Computed values

crystal  system  method  remark  result
a Si dangling bond (backed by three N) with Sb in place of the Si near the interface of Si3N4 on the polar faces of GaN  5.1 Å into the amorphous Si3N4 from interface 2, the N face, (000-1), of GaN against Si3N4  r²SCAN  one site in one model; the same calculation in HSE06 missed its lab check  0/-1 trap level above the GaN valence band edge 2.02 eV
N vacancy near the interface of Al0.5Ga0.5N strained in-plane to the GaN(0001) lattice  6.1 Å deep in Al0.5Ga0.5N, from interface 1 (Ga-polar (0001) GaN against Al0.5Ga0.5N), coordinated by 2 Al and 2 Ga  r²SCAN  one site in one model; one charge is only metastable; the same calculation in HSE06 missed its lab check  +3/+2 trap level above the GaN valence band edge -0.03 eV; +3/+1 trap level above the GaN valence band edge -0.02 eV; +2/+1 trap level above the GaN valence band edge -0.02 eV; +1/0 trap level above the GaN valence band edge 2.63 eV; 0/-1 trap level above the GaN valence band edge 3.02 eV